Simulation summary

Calculations on a Ca6AgIn2(110) slab (P42/mnm, #136) with r²SCAN yield a work function φ of 3.12 eV. Calculations on a HoScGa(112) slab (Pnma, #62) with r²SCAN yield a work function φ of 3.62 eV. Calculations on a Ca2Pd2Zn(013) slab (Immm, #71) with r²SCAN yield a work function φ of 3.22 eV. With r²SCAN, we obtain for the (01-15) surface of Ti5CS4 (R-3m) a work function φ of 3.45 eV. Calculations on the (110) surface of BaPt3Zn2 (Cmmm) with r2SCAN+rVV10 yield a work function φ of 2.65 eV. With PBEsol, we obtain for the (100) surface of K4AgAu (I422) a work function φ of 2.16 eV. With PBEsol, we obtain for the (311) surface of C15 ZrCr2 (Fd-3m) (no spin) a work function φ of 3.81 eV. With r²SCAN, we obtain for a LuZrPd6(110) slab (Fm-3m, #225) a work function φ of 4.09 eV. Calculations on the (221) surface of PaSi3 (Pm-3m) with PBEsol yield a work function φ of 3.85 eV. Calculations on a ScTi2Ru3(110) slab (P4/mmm, #123) with r²SCAN yield a work function φ of 4.24 eV. Calculations on the (100) surface of Ti3NbC4 (I4/mmm) with r²SCAN yield a work function φ of 4.01 eV. With r²SCAN, we obtain for a CaLaCo2H6(211) slab (Fm-3m, #225) a work function φ of 2.48 eV. Calculations on a Mo3B4(170) slab (Immm, #71) with PBEsol yield a work function φ of 4.64 eV. With r²SCAN, we obtain for the (010) surface of NbTcB3 (Cmcm) a work function φ of 4.47 eV. Calculations on an antifluorite diiridium phosphide(110) slab with PBEsol yield a work function φ of 5.09 eV. Calculations on the (110) surface of Ag3Cd3In (I4mm) with r²SCAN yield a work function φ of 4.32 eV.